DFT results

We ran r2SCAN+U on Cr1 Ni1 O6 Y2 in P21/c, #14 and found that its bulk modulus K is 192 GPa.
We ran r2SCAN on Cu2 La1 Ni1 Sr1 in Cmcm, #63 and found that its shear modulus G is 21 GPa and its E-modulus is 55 GPa.
When Ir1 Li2 in P63/mmc, #194 is calculated with r2SCAN, the bulk modulus K is 76 GPa.
We ran r2SCAN+rVV10 on a neutral Ag vacancy in CsNa2CuAg2Sb2 in C2/m (Ag-rich) and found that its defect formation energy is 1.0 eV.
We ran r2SCAN on a (101) slab of Cu1 Ni1 Zn2 in P4/mmm, #123 (without spin polarization) and found that its work function Φ is 4.6 eV.
We ran r2SCAN+rVV10 on RuReSiO8 in C2221 and found that its ρ is 4.22 g/cm3, its energy above the lowest-energy combination of other phases is 82 meV atom⁻¹ and its cohesion energy is 5.61 eV atom⁻¹.
We ran HSEsol on Ca7 O8 Zn1 in P4/mmm, #123 and found that its net magnetic moment μ is 0.0 μB per atom.
When a (0001) slab of Co1 Ni2 in P-3m1, #164 is calculated with r2SCAN (remark: on (0001), next to Ni), the r2SCAN energy of H2S fragments coadsorbed on neighboring sites is -1.53 eV.
We ran r2SCAN on Nb1 Pt1 in P4/nmm, #129 and found that its E_form is -0.5 eV atom⁻¹.
When a (10-17) slab of Br1 P1 Sn2 in R-3m, #166 is calculated with r2SCAN+rVV10 (remark: perhaps lowered by a distortion), the surface formation energy is 0.3 J m⁻².
We ran r2SCAN on B3 Na1 Si1 in R-3m, #166 and found that its weighted surface energy of the Wulff shape is 1.67 J m⁻², its dominant facet family's share of the equilibrium crystal shape (ECS) area is 31 %, its ECS flatness is 1.31, its elongation of the equilibrium morphology is 1, its particle sphericity from the Wulff construction is 0.93 and its E_f of a 5 nm nanoparticle is 0.006 eV atom⁻¹.
We ran HSE06 on F27 H24 Mg8 N6 Os1 Tl3 in R-3, #148 and found that its volume per atom is 9 Å³ per atom.
When ordered Ga0.5Al0.5As in P63mc, #186 is calculated with HSE06, the calculated minimum vertical gap between the valence and conduction bands is 1.69 eV.
We ran r2SCAN on Al2CmN3 in Cmc21, #36 and found that its bulk modulus K is 171 GPa.
When a (010) slab of Be2 O3 Zn1 in Cmc21, #36 is calculated with r2SCAN, the IP is 6.7 eV.
When O5 Tl4 W1 in P4/n, #85 is calculated with r2SCAN, the E_form is -1.4 eV atom⁻¹.